Computed values

thermal ALD of Mo on Mo(111) from Mo(CH2CHCH2)Cp(CO)2, then O2, doses: 10 Pa for 2 s then 100 Pa for 10 s, with 5 s purges; a mean-field microkinetic model on RPBE//rev-vdW-DF2 (worse than guessing on published processes) (remark: this model missed its lab check; the growth of metal is probably false, as such processes give oxides; the precursor already loosens a ligand as it lands; the model has no sink for the precursor's carbon, so any that stays limits growth; no sign that the precursor is stable; saturation is unsure, as dense layers rebuild the surface; near this end, the outcome rests on a by-product's vapour pressure, which is very unsure; near this end, etching may be this functional's error); highest temperature of the ALD window (scanned from 50 to 400 °C): 350 °C
thermal ALD of rhodium on Rh(211) (precursor Rh(EtCp)(1,5-COD), first co-reactant O2, second co-reactant H2), doses: 10 Pa for 2 s then 100 Pa for 10 s then 100 Pa for 10 s, with 5 s purges, cod: 1,5-cyclooctadiene; a mean-field microkinetic model on r2SCAN+rVV10//rev-vdW-DF2 (worse than guessing on published processes) (remark: this model missed its lab check; every site acts as a step edge in the model; the precursor already loosens a ligand as it lands; the model has no sink for the precursor's carbon, so any that stays limits growth; no sign that the precursor is stable; saturation is unsure, as dense layers rebuild the surface; the slab's lower magnetic state isn't used); highest temperature of the ALD window (scanned from 50 to 400 °C): 400 °C